When AgZn₂InTe₄ (I4̄2m, no. 121) is calculated with r2SCAN+rVV10, the vibrational free energy (50 K) is 20 meV/atom, the vibrational free energy (100 K) is 12 meV/atom, the vibrational free energy (200 K) is -16 meV/atom, the vibrational free energy (298 K) is -57 meV/atom, the vibrational free energy (600 K) is -224 meV/atom and the vibrational free energy (1000 K) is -506 meV/atom.
We ran DFT-r2SCAN on CdBeS₂ (Pna2₁, no. 33) and found that its vibrational free energy (50 K) is 51 meV/atom, its vibrational free energy (100 K) is 48 meV/atom, its vibrational free energy (200 K) is 35 meV/atom, its vibrational free energy (298 K) is 13 meV/atom, its vibrational free energy (600 K) is -94 meV/atom and its vibrational free energy (1000 K) is -293 meV/atom.
When Zr₅TaSi₄ (P4/m, no. 83) is calculated with DFT-r2SCAN, the vibrational free energy (50 K) is 43 meV/atom, the vibrational free energy (100 K) is 41 meV/atom, the vibrational free energy (200 K) is 28 meV/atom, the vibrational free energy (298 K) is 6 meV/atom, the vibrational free energy (600 K) is -104 meV/atom and the vibrational free energy (1000 K) is -307 meV/atom.
When CdBeSe2 (Pna21) is calculated with DFT-r2SCAN, the vibrational free energy (50 K) is 39 meV/atom, the vibrational free energy (100 K) is 35 meV/atom, the vibrational free energy (200 K) is 16 meV/atom, the vibrational free energy (298 K) is -13 meV/atom, the vibrational free energy (600 K) is -142 meV/atom and the vibrational free energy (1000 K) is -371 meV/atom.
We ran DFT-r2SCAN on scheelite-type KIO₄ and found that its vibrational free energy (50 K) is 61 meV/atom, its vibrational free energy (100 K) is 57 meV/atom, its vibrational free energy (200 K) is 42 meV/atom, its vibrational free energy (298 K) is 19 meV/atom, its vibrational free energy (600 K) is -90 meV/atom and its vibrational free energy (1000 K) is -290 meV/atom.
We ran DFT-r2SCAN on Li₂CuO₂ (Immm, no. 71) and found that its vibrational free energy (50 K) is 73 meV/atom, its vibrational free energy (100 K) is 72 meV/atom, its vibrational free energy (200 K) is 66 meV/atom, its vibrational free energy (298 K) is 54 meV/atom, its vibrational free energy (600 K) is -20 meV/atom and its vibrational free energy (1000 K) is -172 meV/atom.
We ran DFT-r2SCAN on BaSnF₆ (R3̄, no. 148) and found that its vibrational free energy (50 K) is 47 meV/atom, its vibrational free energy (100 K) is 44 meV/atom, its vibrational free energy (200 K) is 29 meV/atom, its vibrational free energy (298 K) is 5 meV/atom, its vibrational free energy (600 K) is -109 meV/atom and its vibrational free energy (1000 K) is -318 meV/atom.
When rock-salt ZrN (Fm-3m) is calculated with DFT-r2SCAN, the vibrational free energy (50 K) is 61 meV/atom, the vibrational free energy (100 K) is 60 meV/atom, the vibrational free energy (200 K) is 51 meV/atom, the vibrational free energy (298 K) is 35 meV/atom, the vibrational free energy (600 K) is -53 meV/atom and the vibrational free energy (1000 K) is -225 meV/atom.
When Cu₄P₃Se₄ (P1̄, no. 2) is calculated with DFT-r2SCAN, the vibrational free energy (50 K) is 34 meV/atom, the vibrational free energy (100 K) is 29 meV/atom, the vibrational free energy (200 K) is 8 meV/atom, the vibrational free energy (298 K) is -23 meV/atom, the vibrational free energy (600 K) is -160 meV/atom and the vibrational free energy (1000 K) is -401 meV/atom.
When orthorhombic LiTiO(PO₄) is calculated with DFT-r2SCAN, the vibrational free energy (50 K) is 88 meV/atom, the vibrational free energy (100 K) is 88 meV/atom, the vibrational free energy (200 K) is 81 meV/atom, the vibrational free energy (298 K) is 69 meV/atom, the vibrational free energy (600 K) is -1 meV/atom and the vibrational free energy (1000 K) is -145 meV/atom.
When NiAl₂S₄ (P4₁22, no. 91) is calculated with DFT-r2SCAN, the vibrational free energy (50 K) is 49 meV/atom, the vibrational free energy (100 K) is 48 meV/atom, the vibrational free energy (200 K) is 38 meV/atom, the vibrational free energy (298 K) is 19 meV/atom, the vibrational free energy (600 K) is -80 meV/atom and the vibrational free energy (1000 K) is -268 meV/atom.
We ran DFT-r2SCAN on MoNi3 (Pmmn) and found that its vibrational free energy (50 K) is 38 meV/atom, its vibrational free energy (100 K) is 36 meV/atom, its vibrational free energy (200 K) is 22 meV/atom, its vibrational free energy (298 K) is -1 meV/atom, its vibrational free energy (600 K) is -116 meV/atom and its vibrational free energy (1000 K) is -327 meV/atom.
When GeSe (R3̄m, no. 166) is calculated with r2SCAN+rVV10, the vibrational free energy (50 K) is 25 meV/atom, the vibrational free energy (100 K) is 20 meV/atom, the vibrational free energy (200 K) is -3 meV/atom, the vibrational free energy (298 K) is -38 meV/atom, the vibrational free energy (600 K) is -187 meV/atom and the vibrational free energy (1000 K) is -444 meV/atom.
When TlSbTeSe (R3m) is calculated with r2SCAN+rVV10, the vibrational free energy (50 K) is 12 meV/atom, the vibrational free energy (100 K) is 2 meV/atom, the vibrational free energy (200 K) is -34 meV/atom, the vibrational free energy (298 K) is -83 meV/atom, the vibrational free energy (600 K) is -276 meV/atom and the vibrational free energy (1000 K) is -592 meV/atom.
When Cu₂GaAlSe₂S₂ (C2, no. 5) is calculated with DFT-r2SCAN, the vibrational free energy (50 K) is 37 meV/atom, the vibrational free energy (100 K) is 33 meV/atom, the vibrational free energy (200 K) is 16 meV/atom, the vibrational free energy (298 K) is -12 meV/atom, the vibrational free energy (600 K) is -139 meV/atom and the vibrational free energy (1000 K) is -365 meV/atom.
When Ca(ClO₂)₂ (Ccce, no. 68) is calculated with r2SCAN+rVV10, the vibrational free energy (50 K) is 63 meV/atom, the vibrational free energy (100 K) is 62 meV/atom, the vibrational free energy (200 K) is 51 meV/atom, the vibrational free energy (298 K) is 31 meV/atom, the vibrational free energy (600 K) is -64 meV/atom and the vibrational free energy (1000 K) is -245 meV/atom.